- reaction GaCl3(CO)(g) → GaCl2(CO)(g) + Cl(g): CCSD(T)//ωB97X-D3(BJ) (remark: not checked against measurements) BDE(0 K) 4.32 eV
- the gas-phase dissociation ZnEt2(NCMe) → ZnEt(NCMe) + C2H5, NCMe: acetonitrile: B2GP-PLYP-D3(BJ)//ωB97X-D3(BJ) (remark: not checked against measurements) BDE(0 K) 2.87 eV